Simulation summary

Hf4AuGa3 (Pmm2, no. 25) was studied in r2SCAN, where its principal component of the electric field gradient at the gold site equals -12.9 ×10²¹ V/m², its EFG asymmetry parameter η at the Au site equals 0.03, its magnitude of CQ(Au) equals 170 MHz and its max. NQR freq. (Au) equals 85.2 MHz.

Within r2SCAN, La4NiSn (P21/m, no. 11) is found to have a principal component of the electric field gradient at the nickel site of 6.92 ×10²¹ V/m², an EFG asymmetry parameter η at the Ni site of 0.64, a magnitude of CQ(Ni) of 27.1 MHz, a max. NQR freq. (Ni) of 14.5 MHz, a principal component of the electric field gradient at the tin site of -5.41 ×10²¹ V/m² and an EFG asymmetry parameter η at the Sn site of 0.34.

ZrPtAl (Pnma, no. 62) was studied in r2SCAN, where its principal component of the electric field gradient at the platinum site equals -9.91 ×10²¹ V/m² and its EFG asymmetry parameter η at the Pt site equals 0.95.

FeCo2Pt (I-4m2, no. 119) was studied in r2SCAN, where its principal component of the electric field gradient at the platinum site equals 1.06 ×10²¹ V/m² and its EFG asymmetry parameter η at the Pt site equals 0.00.

Within r2SCAN, Y3Fe2CoNi6 (R-3m) is found to have a principal component of the electric field gradient at the iron site of -6.09 ×10²¹ V/m², an EFG asymmetry parameter η at the Fe site of 0.00, a principal component of the electric field gradient at the cobalt site of 2.91 ×10²¹ V/m², an EFG asymmetry parameter η at the Co site of 0.00, a magnitude of CQ(Co) of 29.6 MHz and a max. NQR freq. (Co) of 6.33 MHz.

Within r2SCAN+rVV10, Rb2Au2P2S6 (C2/m, no. 12) is found to have a principal component of the electric field gradient at the gold site of -52.3 ×10²¹ V/m² and an EFG asymmetry parameter η at the Au site of 0.06.

Within r2SCAN, Sr2RhPtGa4 (Amm2, no. 38) is found to have a principal component of the electric field gradient at the platinum site of 19.9 ×10²¹ V/m² and an EFG asymmetry parameter η at the Pt site of 0.34.

Within r2SCAN, Ca2AgAu2 (P4/mbm, no. 127) is found to have a principal component of the electric field gradient at the gold site of 18.9 ×10²¹ V/m², an EFG asymmetry parameter η at the Au site of 0.21, a magnitude of CQ(Au) of 250 MHz and a max. NQR freq. (Au) of 126 MHz.

Y3Mg3Ir2Pd (P-62m, no. 189) was studied in r2SCAN, where its principal component of the electric field gradient at the iridium site equals 16.9 ×10²¹ V/m², its EFG asymmetry parameter η at the Ir site equals 0.00, its magnitude of CQ(Ir) equals 334 MHz and its max. NQR freq. (Ir) equals 167 MHz.

Within r2SCAN, TiCo2Au (P4/mmm, no. 123) is found to have a principal component of the electric field gradient at the gold site of -0.41 ×10²¹ V/m², an EFG asymmetry parameter η at the Au site of 0.00, a magnitude of CQ(Au) of 5.44 MHz and a max. NQR freq. (Au) of 2.72 MHz.

Within r2SCAN, Ti8IrSn2 (Immm, no. 71) is found to have a principal component of the electric field gradient at the iridium site of 26.3 ×10²¹ V/m², an EFG asymmetry parameter η at the Ir site of 0.11, a magnitude of CQ(Ir) of 519 MHz and a max. NQR freq. (Ir) of 260 MHz.

Sr3Cu4Au2 (C2/m, no. 12) was studied in r2SCAN, where its principal component of the electric field gradient at the gold site equals 23.6 ×10²¹ V/m², its EFG asymmetry parameter η at the Au site equals 0.13, its magnitude of CQ(Au) equals 312 MHz and its max. NQR freq. (Au) equals 157 MHz.

Ag2HgGeTe2Se2 (C2, no. 5) was studied in r2SCAN+rVV10, where its principal component of the electric field gradient at the tellurium site equals -39.7 ×10²¹ V/m².

Fr2HgSe2 (Pbam, no. 55) was studied in r2SCAN+rVV10, where its principal component of the electric field gradient at the mercury site equals -72.6 ×10²¹ V/m², its EFG asymmetry parameter η at the Hg site equals 0.00, its magnitude of CQ(Hg) equals 680 MHz and its max. NQR freq. (Hg) equals 340 MHz.

Within r2SCAN, Sr2Pt4AuSn3 (P-4m2, no. 115) is found to have a principal component of the electric field gradient at the gold site of 4.79 ×10²¹ V/m² and an EFG asymmetry parameter η at the Au site of 0.00.

Within r2SCAN, Sc2AuZn3 (Fmmm, no. 69) is found to have a principal component of the electric field gradient at the gold site of 37.3 ×10²¹ V/m², an EFG asymmetry parameter η at the Au site of 0.03, a magnitude of CQ(Au) of 493 MHz and a max. NQR freq. (Au) of 247 MHz.